DFT results

At the SevenNet-l3i5 (machine-learned potential) level, Pt<sub>2</sub>Ni<sub>3</sub>Co<sub>5</sub> in No. 38 (remark: without LO-TO splitting) shows a top zone-centre optical mode of 286 cm^-1.
According to MACE-MPA-0 (machine-learned potential), Ni<sub>3</sub>PtCa<sub>2</sub> in No. 166 has an elastic stiffness coefficient c<sub>44</sub> of 47.03 GPa, a Voigt-Reuss-Hill Poisson ratio ν<sub>VRH</sub> of 0.285, a longitudinal wave velocity of the polycrystalline aggregate of 4.525 km/s, a S-wave velocity of the polycrystalline material of 2.481 km/s and a θ<sub>D</sub>^el of 325.0 K.
According to MN15, AlLaS<sub>3</sub> in No. 167 (remark: doubtful: the cells may differ in a second way, such as a distortion that only some of them made, so their differences needn't come from the stated change) has a theoretical E<sub>g</sub> (direct) of 4.146 eV.
According to HSE06+D3, C<sub>6</sub>FI<sub>2</sub>N<sub>3</sub>O<sub>6</sub> in No. 5 (under uniaxial strain of -1% in the [001] direction) has a maximum first-shell bond length around fluorine of 1.315 Å and a strain averaged over the two transverse directions of 0.334 %.
At the DFT (LDA) level, Ga<sub>6</sub>FeGe<sub>2</sub> in No. 189 shows a DOS within ~0.2 eV of E<sub>F</sub> of 0.369 states/eV per atom.
At the DFT (r2SCAN) level, AuTlI4 in C2/m (at 0.5 GPa) shows a threshold energy for strong absorption (10 per micrometer) of 1.264 eV, a reflectance at 589 nm of 23.68 %, a refractive index n (λ = 589 nm) of 1.959, an imaginary part of the refractive index at 589 nm of 1.230, a refractive index n (λ = 193 nm) of 1.514 and an imaginary part of the refractive index at 193 nm of 1.450.
At the MACE-MPA-0 (machine-learned potential) level, Al<sub>3</sub>AuIn<sub>3</sub>Ge<sub>2</sub> in No. 189 shows a V/N of 20.9 A^3/atom.
At the hybrid DFT (HSE06) level, V<sub>3</sub>Ta<sub>4</sub> in No. 191 shows a theoretical bandgap energy of 0.00 eV.